## HfZr2S6 [R-3], Nb_Hf defect, 1/4 substitution
r2SCAN+D3(BJ) results
lattice parameter along the a axis: 6.288 Å
unit cell dimension c: 17.55 Å
average of the 6 shortest interatomic distances from the doping site: 2.483 Å
relative change in volume per atom: -1.572 %

## MgMoN2 [P63/mmc], Hf_Mo defect, 25% Hf doping
DFT-r2SCAN results
lattice parameter along the a axis: 2.962 Å
unit cell dimension c: 10.52 Å
average of the 6 shortest interatomic distances from the doping site: 2.163 Å
relative change in volume per atom: 3.582 %

## La2AgBi [P4/mmm], Cu_Ag defect, 1/8 substitution
DFT-r2SCAN results
lattice parameter along the a axis: 5.362 Å
unit cell dimension c: 4.185 Å
average of the 14 shortest interatomic distances from the doping site: 3.603 Å
relative change in volume per atom: -0.520 %

## La2PdAgGe2 [P-6m2]
DFT-r2SCAN results
lattice parameter along the a axis: 4.420 Å
unit cell dimension c: 8.435 Å
theoretical density: 7.416 g/cm^3
mean NN distance: 2.787 Å
shortest interatomic distance: 2.552 Å

## ordered Ta0.4Nb0.6Ru [P2/m], Hf_Ta defect, 1/6 substitution
DFT-r2SCAN results
lattice parameter along the a axis: 6.935 Å
b: 3.090 Å
unit cell dimension c: 7.430 Å
average of the 8 shortest interatomic distances from the doping site: 2.697 Å
relative change in volume per atom: 0.382 %

## La3GeS2 [P-3m1], Sb_Ge defect, 1/4 substitution
DFT-r2SCAN results
lattice parameter along the a axis: 4.310 Å
unit cell dimension c: 10.41 Å
average of the 6 shortest interatomic distances from the doping site: 3.131 Å
relative change in volume per atom: 1.007 %

## In8N3P2As3 [Pm]
DFT-r2SCAN results
lattice parameter along the a axis: 6.905 Å
b: 3.979 Å
unit cell dimension c: 13.24 Å

## CaF2-type platinum dialuminide, Sb_Al defect, 1/16 substitution
DFT-r2SCAN results
lattice parameter along the a axis: 5.942 Å
average of the 4 shortest interatomic distances from the doping site: 2.627 Å
relative change in volume per atom: 1.917 %